DFT results

* GaAs [F-43m], under a constant hydrostatic tension of 2 GPa, in tension along [111], other stresses relaxed, stress and strain counted from the hydrostatic state: r²SCAN distance between the Ga-As neighbours that the load stretches most (at 0% tensile strain) 2.480 Å, distance between the Ga-As neighbours that the load stretches most (at 1% tensile strain) 2.496 Å, distance between the Ga-As neighbours that the load stretches most (at 2.5% tensile strain) 2.522 Å, distance between the Ga-As neighbours that the load stretches most (at 5% tensile strain) 2.571 Å, distance between the Ga-As neighbours that the load stretches most (at 7.5% tensile strain) 2.629 Å, distance between the Ga-As neighbours that the load stretches most (at 10% tensile strain) 2.697 Å